When the reaction O-SiH2I* + H2O → O-SiH2(OH)* + HI (co-reactant's ligand exchange; following O-H* + SiH2I2 → O-SiH2I* + HI; the grafted Si is bonded to one O of the surface) on amorphous SiO2 surface bearing 4.1 OH groups per nm² (1.45 nm² surface cell) is calculated with transition-state theory on HSE06-D3(BJ)//r2SCAN+rVV10 (remark: r2SCAN+rVV10 missed its lab check on barriers; one patch of a glass that a learned potential made), the log10 k (s⁻¹) for barrier crossing from the adsorbed state, 300 °C is 5.3 and the log10 k (s⁻¹) for barrier crossing from the adsorbed state, 400 °C is 6.1.
When the reaction BH3(g) → BH2* + H* (dissociative adsorption) at facing atoms of two dimer rows (bare Si and bare Si) on clean Si(001) 2×1 (2.36 nm² surface cell) is calculated with transition-state theory on r2SCAN+rVV10 (remark: this method missed its lab check on barriers; the path was followed in a higher electronic state), the log10 k (s⁻¹) for barrier crossing from the adsorbed state, 400 °C is 7.9, the log10 k (s⁻¹) for barrier crossing from the adsorbed state, 600 °C is 8.8, the log10 k (s⁻¹) for barrier crossing from the adsorbed state, 800 °C is 9.4 and the log10 k (s⁻¹) for barrier crossing from the adsorbed state, 1000 °C is 9.8.
We ran transition-state theory on rev-vdW-DF2//r2SCAN+rVV10 on the ligand transfer F* + AlCl(CH3)2 → Cl* + AlF(CH3)2, which hands Cl to a top Ga atom (originally bonded to 3 F and 2 O) on β-Ga2O3(010) slab with a fluorinated surface holding 11.6 F per nm² (1.37 nm² surface cell) (remark: r2SCAN+rVV10 missed its lab check on barriers; a higher saddle may lie on the way; a lower path may exist; the products lie above the transition state; the surface is metastable, as it has a lower form) and found that its log10 k (k in s⁻¹) at 150 °C, starting from the adsorbed state is 8.6, its log10 k (k in s⁻¹) at 250 °C, starting from the adsorbed state is 9.5 and its log10 k (k in s⁻¹) at 350 °C, starting from the adsorbed state is 10.1.
We ran transition-state theory on HSE06-D3(BJ)//r2SCAN+rVV10 on the reaction Cl* + H* → HCl(g) (recombinative desorption) at the two atoms of one dimer (Ge-Cl and Ge-H) on otherwise uncovered Si0.75Ge0.25(001)-2×1, commensurate with the silicon lattice at −1.0% strain (2.36 nm² surface cell) (remark: r2SCAN+rVV10 missed its lab check on barriers; one random arrangement of the alloy; the products lie above the transition state) and found that its log10[k(400 °C)/s⁻¹] is 1.2, its log10[k(600 °C)/s⁻¹] is 3.9, its log10[k(800 °C)/s⁻¹] is 5.7 and its log10[k(1000 °C)/s⁻¹] is 6.9.
When the reaction N-H* + Hf(NMe2)4 → N-Hf(NMe2)3* + HNMe2 (first ligand exchange) on AlN (10-10) surface, NH2:Al = 1:1 and H:N = 1:1 in the top layer, NH2 on Al and H on N (0.93 nm² surface cell) is calculated with transition-state theory on rev-vdW-DF2//r2SCAN+rVV10 (remark: r2SCAN+rVV10 missed its lab check on barriers; a higher saddle may lie on the way; crowded by its periodic images), the log10 k (s⁻¹) for barrier crossing from the adsorbed state, 100 °C is 3.7, the log10 k (s⁻¹) for barrier crossing from the adsorbed state, 200 °C is 5.6, the log10 k (s⁻¹) for barrier crossing from the adsorbed state, 300 °C is 6.9 and the log10 k (s⁻¹) for barrier crossing from the adsorbed state, 400 °C is 7.8.
When the etch step *RuO + *O → RuO2(g) (the Ru is an adatom, and takes O from the terrace) on Ru(0001) whose terrace holds 1.0 O atoms per nm² (1.01 nm² surface cell) is calculated with transition-state theory on r2SCAN+rVV10 (remark: not checked against measurements; a higher saddle may lie on the way; a structure isn't fully relaxed; the products lie above the transition state; the saddle may be that of another motion), the lg(k/s⁻¹) for passage over the barrier at 25 °C is 4.9, the lg(k/s⁻¹) for passage over the barrier at 250 °C is 8.7 and the lg(k/s⁻¹) for passage over the barrier at 600 °C is 10.8.
We ran transition-state theory on rev-vdW-DF2//r2SCAN+rVV10 on the reaction CH3* + H* → CH4(g) (recombinative desorption) at two top atoms that surface each other across a trough (Ga-CH3 and N-H) on otherwise clean GaN(10-10) (1.32 nm² cell) (remark: r2SCAN+rVV10 missed its lab check on barriers) and found that its log10[k(700 °C)/s⁻¹] is 6.2, its log10[k(900 °C)/s⁻¹] is 7.4 and its log10[k(1100 °C)/s⁻¹] is 8.2.
We ran transition-state theory on RPBE//r2SCAN+rVV10 on the reaction O-H* + (O)2Hf(C5H5)(NMe2)* → (O)3Hf(C5H5)* + HNMe2 (later ligand exchange; following O-H* + HfCp(NMe2)3 → O-Hf(C5H5)(NMe2)2* + HNMe2 and then O-H* + O-Hf(C5H5)(NMe2)2* → (O)2Hf(C5H5)(NMe2)* + HNMe2; the grafted Hf is bonded to three O of the surface) on monoclinic HfO2(-111) ALD starting surface with 2.3 terminal hydroxyls and 2.3 bridging hydroxyls (OH) per nm² (1.31 nm² surface cell) (remark: r2SCAN+rVV10 missed its lab check on barriers; the products lie above the transition state) and found that its log10[k(100 °C)/s⁻¹] is -4.6, its log10[k(200 °C)/s⁻¹] is -0.9, its log10[k(300 °C)/s⁻¹] is 1.6 and its log10[k(400 °C)/s⁻¹] is 3.3.
We ran transition-state theory on r2SCAN+rVV10 on the etch step *AlH + *H → AlH2(g) (the Al is an adatom, and takes H from the terrace) on Al(111) whose terrace holds 8.2 H atoms per nm² (1.10 nm² surface cell) (remark: not checked against measurements; the products lie above the transition state) and found that its lg(k/s⁻¹) for passage over the barrier at 25 °C is 9.2, its lg(k/s⁻¹) for passage over the barrier at 250 °C is 11.0 and its lg(k/s⁻¹) for passage over the barrier at 600 °C is 12.1.
When the etch step (*Ge)(*GeH)(*Si)Si(OH) + H2O(g) + H2O(g) → (*Ge)(*GeH)Si(OH)2 + *SiH + H2O(g) (H2O breaking the Si-Si back bond, with a second H2O as the proton's relay) on H-terminated Si0.5Ge0.5(100)-(2×1) with one H per dimer atom (1.22 nm² surface cell, reaction at Si breaking its 2.36 Å bond, initial-state bond distances 1.66 Å (O), 2.36 Å (Si), 2.41 Å (Ge) and 2.47 Å (Ge)) is calculated with transition-state theory on r2SCAN+rVV10 (remark: this method missed its lab check on barriers; one random arrangement of the alloy), the log₁₀ of the surface reaction rate constant k (s⁻¹) from the adsorbed state at 25 °C is -13.0, the log₁₀ of the surface reaction rate constant k (s⁻¹) from the adsorbed state at 250 °C is -2.9 and the log₁₀ of the surface reaction rate constant k (s⁻¹) from the adsorbed state at 600 °C is 2.5.
When the etch step (*C)3SiH + HF(g) + HF(g) → (*C)3SiF + HF(g) + H2(g) (HF replacing H, with a second HF as the proton's relay) on 4H-SiC(0001) with a monolayer of H (one on each outermost Si atom) (0.98 nm² surface cell) is calculated with transition-state theory on r2SCAN+rVV10 (remark: this method missed its lab check on barriers; on the hexagonally stacked one of this polytype's two terraces), the log₁₀ of the surface reaction rate constant k (s⁻¹) from the adsorbed state at 25 °C is -12.8, the log₁₀ of the surface reaction rate constant k (s⁻¹) from the adsorbed state at 250 °C is -2.9 and the log₁₀ of the surface reaction rate constant k (s⁻¹) from the adsorbed state at 600 °C is 2.3.
We ran transition-state theory on r2SCAN+rVV10 on the reaction SiH2* → Si* + H2(g) (elimination from an adsorbed fragment; the group's H leaves with one of its own H atoms) bridging neighbouring atoms of two dimers in one row (Ge and Ge) on H-terminated Ge(001)-(2×1) except at the reaction site (2.56 nm² surface cell) (remark: not checked against measurements) and found that its log10[k(300 °C)/s⁻¹] is -3.0, its log10[k(400 °C)/s⁻¹] is -0.5 and its log10[k(500 °C)/s⁻¹] is 1.3.
When the reaction O-AlEt2* + H2O → O-AlEt(OH)* + C2H6 (co-reactant's ligand exchange; following O-H* + AlEt3 → O-AlEt2* + C2H6; the grafted Al is bonded to one O and one OH of the surface) on hydroxylated α-Al2O3(0001) surface (15.3 bridging OH nm⁻²) (1.37 nm² surface cell) is calculated with transition-state theory on HSE06-D3(BJ)//r2SCAN+rVV10 (remark: r2SCAN+rVV10 missed its lab check on barriers), the log10 k (s⁻¹) for barrier crossing from the adsorbed state, 300 °C is 6.3 and the log10 k (s⁻¹) for barrier crossing from the adsorbed state, 400 °C is 7.1.
We ran transition-state theory on RPBE//r2SCAN+rVV10 on the etch step *NbO + *Cl → NbOCl(g) (the Nb is an adatom, and takes Cl from the terrace) on Nb(110) whose terrace holds 4.9 Cl atoms per nm² (1.23 nm² surface cell) (remark: not checked against measurements; its electronic state is in doubt; the products lie above the transition state; the saddle may be that of another motion) and found that its lg(k/s⁻¹) for passage over the barrier at 25 °C is 7.5, its lg(k/s⁻¹) for passage over the barrier at 250 °C is 9.8 and its lg(k/s⁻¹) for passage over the barrier at 600 °C is 11.0.
When the reaction BH3(g) → BH2* + H* (dissociative adsorption; BH2 goes to the Ge atom and H to the Ga atom) at the two atoms of one dimer (bare Ge and bare Ga) on clean Ge(001) 2×1 (2.56 nm² surface cell) is calculated with transition-state theory on RPBE//r2SCAN+rVV10 (remark: r2SCAN+rVV10 missed its lab check on barriers), the log10 k (s⁻¹) for barrier crossing from the adsorbed state, 300 °C is 7.4, the log10 k (s⁻¹) for barrier crossing from the adsorbed state, 400 °C is 8.3 and the log10 k (s⁻¹) for barrier crossing from the adsorbed state, 500 °C is 8.9.
We ran transition-state theory on r2SCAN+rVV10 on the reaction Al (adatom) + Si (top layer) → Al (top layer) + Si (adatom) (an adatom's exchange into the top layer) on clean Si(001)-2×1, strained by −1.5% in its plane (2.29 nm² cell) (remark: not checked against measurements; a lower path may exist) and found that its log10[k(400 °C)/s⁻¹] is 1.0, its log10[k(600 °C)/s⁻¹] is 3.7, its log10[k(800 °C)/s⁻¹] is 5.5 and its log10[k(1000 °C)/s⁻¹] is 6.7.